Simulation summary

compound	symmetry	method	effective mass of holes in the b direction [m_0]	hole effective mass along a direction 2° from [101] [m_0]	hole effective mass along [101̄] [m_0]
TlPb₂LaSe₄	P2/m, no. 10	r2SCAN+rVV10	0.17	0.27	0.51